DFT results

Within DFT-r2SCAN, Hf6Bi2P (P-62m, No. 189) (lattice fixed to that of Ti6Bi2P) is found to have an average nearest-neighbor distance of 2.654 Å and an average first-shell bond length around the Hf site of 2.854 Å.
Ca4Hf3O10 (I4/mmm, No. 139) (lattice fixed to that of Sr4Hf3O10) was studied in DFT-r2SCAN, where its average nearest-neighbor distance equals 2.182 Å and its average first-shell bond length around the Ca site equals 2.867 Å.
Sc2AuAl4Ge2 (I4/mmm, No. 139) (lattice fixed to that of Sc2NiAl4Ge2) was studied in DFT-r2SCAN, where its average nearest-neighbor distance equals 2.546 Å and its average Au-site bond length (8 nearest neighbors) equals 2.494 Å.
PbZrN2 (R-3m) (on the lattice of CaZrN2) was studied in DFT-r2SCAN, where its average nearest-neighbor distance equals 2.289 Å and its average Pb-site bond length (6 nearest neighbors) equals 2.568 Å.
Si2S3 (R-3, No. 148) (lattice fixed to that of Ge2S3) was studied in r²SCAN+rVV10, where its average nearest-neighbor distance equals 2.358 Å and its average first-shell bond length around the Si site equals 2.366 Å.
Within DFT-PBEsol, CaS2O5 (C2/c, No. 15) (lattice fixed to that of CaSe2O5) is found to have an average nearest-neighbor distance of 1.631 Å and an average S-site bond length (3 nearest neighbors) of 1.580 Å.
Within DFT-r2SCAN, L12 titanium trialuminide (+1.5% equibiaxial strain in (001), other strain components zero) is found to have an average nearest-neighbor distance of 2.817 Å, a shortest Al–X distance (X in the first shell) of 2.817 Å and a maximum first-shell Al–neighbour separation r_max of 2.838 Å.
AuBiS2 (R-3m, No. 166) (lattice fixed to that of AgBiS2) was studied in DFT-r2SCAN, where its average nearest-neighbor distance equals 2.787 Å and its average Au-site bond length (6 nearest neighbors) equals 2.760 Å.
Within DFT-r2SCAN, MoPt2Cd (P4/mmm, No. 123) (lattice fixed to that of CrPt2Cd) is found to have an average nearest-neighbor distance of 2.748 Å and an average Mo-site bond length (12 nearest neighbors) of 2.759 Å.
Within DFT-r2SCAN, θ-TaN (P-6m2) (+2.25% shear strain between [1-100] and [11-20]) is found to have an average nearest-neighbor distance of 2.215 Å, a shortest Ta–X distance (X in the first shell) of 2.215 Å and a maximum first-shell Ta–neighbour separation r_max of 2.237 Å.
Hf2TaSe4Te2 (C2/m, No. 12) (shear strain of +2.25% between the [010] and [001] directions) was studied in r²SCAN+D3(BJ), where its average nearest-neighbor distance equals 2.663 Å, its shortest Se–X distance (X in the first shell) equals 2.619 Å and its maximum first-shell Se–neighbour separation r_max equals 2.699 Å.
Within DFT-r2SCAN, SbAl2NAs2 (Imm2) (on the lattice of SbGa2NAs2) is found to have an average nearest-neighbor distance of 2.272 Å and an average first-shell bond length around the Al site of 2.305 Å.
Within DFT-r2SCAN, In3AlN2P2 (Cm) (on the lattice of In3AlN2As2) is found to have an average nearest-neighbor distance of 2.222 Å and an average P-site bond length (4 nearest neighbors) of 2.486 Å.
Within DFT-r2SCAN, Cd2BiSbO6 (R-3, No. 148) (lattice fixed to that of Zn2BiSbO6) is found to have an average nearest-neighbor distance of 2.027 Å and an average Cd-site bond length (3 nearest neighbors) of 2.136 Å.
Within DFT-PBEsol, V3PO7 (R3m, No. 160) (120° spin structure) is found to have an average nearest-neighbor distance of 1.726 Å.
Within DFT-HSE06, Ga2Al2BAs5 (R3m, No. 160) (uniaxial ε_[0001] = -3.6%, ε⊥ = 0) is found to have an average nearest-neighbor distance of 2.311 Å, a shortest As–X distance (X in the first shell) of 2.031 Å and a maximum first-shell As–neighbour separation r_max of 2.404 Å.
PdAg2CuIn2 (P3m1, No. 156) (lattice fixed to that of NiAg2CuIn2) was studied in DFT-r2SCAN, where its average nearest-neighbor distance equals 2.740 Å and its average Pd-site bond length (14 nearest neighbors) equals 2.953 Å.
Within DFT-r2SCAN, Sr2Mo3O8 (C2/m) (on the lattice of Sr2Ti3O8) is found to have an average nearest-neighbor distance of 2.037 Å and an average Mo-site bond length (6 nearest neighbors) of 2.055 Å.
WRu8 (I4/mmm, No. 139) (shear strain of +4.5% between the [001] and [110] directions) was studied in DFT-r2SCAN, where its average nearest-neighbor distance equals 2.630 Å, its shortest Ru–X distance (X in the first shell) equals 2.628 Å and its maximum first-shell Ru–neighbour separation r_max equals 2.789 Å.
elemental sulfur (P3_221, No. 154) (uniaxial ε_[0001] = +1.5%, ε⊥ = 0) was studied in HSE06+D3, where its average nearest-neighbor distance equals 2.048 Å, its shortest S–X distance (X in the first shell) equals 2.047 Å and its maximum first-shell S–neighbour separation r_max equals 2.051 Å.
Ni2In (C2/m, No. 12) (lattice fixed to that of Cu2In) was studied in DFT-PBEsol, where its average nearest-neighbor distance equals 2.525 Å and its average Ni-site bond length (12 nearest neighbors) equals 2.718 Å.
Within DFT-r2SCAN, Ba2Mg4GaSn3 (P-4m2, No. 115) (uniaxial ε_[001] = +1.5%, ε⊥ = 0) is found to have an average nearest-neighbor distance of 3.062 Å, a shortest Ga–X distance (X in the first shell) of 2.895 Å and a maximum first-shell Ga–neighbour separation r_max of 2.895 Å.
Zr2N2Te (Immm, No. 71) (+3% equibiaxial strain in (001), other strain components zero) was studied in DFT-HSE06, where its average nearest-neighbor distance equals 2.350 Å, its shortest Te–X distance (X in the first shell) equals 3.050 Å and its maximum first-shell Te–neighbour separation r_max equals 3.050 Å.
Within DFT-PBEsol, Li5PTe (P4/mmm, No. 123) (lattice fixed to that of Li5PSe) is found to have an average nearest-neighbor distance of 2.549 Å and an average Te-site bond length (8 nearest neighbors) of 2.596 Å.
Be2BO3H (R-3c, No. 167) (+3% equibiaxial strain in (0001), other strain components zero) was studied in DFT-HSE06, where its average nearest-neighbor distance equals 1.429 Å, its shortest Be–X distance (X in the first shell) equals 1.484 Å and its maximum first-shell Be–neighbour separation r_max equals 1.663 Å.
CuAuNiSn2 (P3m1) (on the lattice of CuAuAgSn2) was studied in DFT-PBEsol, where its average nearest-neighbor distance equals 2.693 Å and its average Ni-site bond length (11 nearest neighbors) equals 2.847 Å.
Within DFT-PBEsol, CoAu2NiIn (P3m1) (on the lattice of CoAu2AgIn) is found to have an average nearest-neighbor distance of 2.623 Å and an average Ni-site bond length (8 nearest neighbors) of 2.813 Å.
Within DFT-PBEsol, CrWRh10 (Cm) (on the lattice of CrWCo10) is found to have an average nearest-neighbor distance of 2.440 Å and an average Rh-site bond length (12 nearest neighbors) of 2.474 Å.
CaCrCl6 (R-3, No. 148) was studied in DFT-r2SCAN, where its average nearest-neighbor distance equals 2.367 Å, its unit-cell edge length c equals 16.94 Å and its average first-shell bond length around the Cl site equals 2.311 Å.
AgAu5P (P4/mmm, No. 123) (lattice fixed to that of MgAu5P) was studied in DFT-PBEsol, where its average nearest-neighbor distance equals 2.658 Å and its average Ag-site bond length (12 nearest neighbors) equals 2.903 Å.
Within DFT-HSE06, discandium trisulfide (Fddd, No. 70) (uniaxial ε_[001] = +1.6%, ε⊥ = 0) is found to have an average nearest-neighbor distance of 2.556 Å, a shortest Sc–X distance (X in the first shell) of 2.549 Å and a maximum first-shell Sc–neighbour separation r_max of 2.639 Å.
Within DFT-HSE06, stannite-type CuMn2InSe4 (I-42m, No. 121) (uniaxial ε_[110] = +1%, ε⊥ = 0) is found to have an average nearest-neighbor distance of 2.513 Å, a shortest In–X distance (X in the first shell) of 2.607 Å and a maximum first-shell In–neighbour separation r_max of 2.610 Å.